Calculated properties

aluminium nitride (AlN), vacancy–Sc defect pair (V_Al–Sc_Al), charge -2, spin 1/2, about C1 symmetry, nucleus: Al with 4 N at 1.86 to 1.89 Å, 1.89 Å from the atom with the most spin by r2SCAN on HSE06 geometries (remark: the isotropic part lacks core polarization) => isotropic ²⁷Al HFCC -25.6 MHz, axial part b of the aluminum-27 hyperfine interaction (A∥ = A_iso + 2b) 1.06 MHz
α-aluminium oxide, Mg–F defect pair (Mg_Al–F_O), charge +1, spin 1/2, about C1 symmetry, nucleus: Al with 6 O at 1.85 to 1.95 Å, 1.94 Å from the atom with the most spin by DD-PBE0 on HSE06 geometries (remark: HSE06, which gave the structure, may spread the hole too far; the isotropic part lacks core polarization) => isotropic ²⁷Al HFCC -15.4 MHz, axial part b of the aluminum-27 hyperfine interaction (A∥ = A_iso + 2b) 1.05 MHz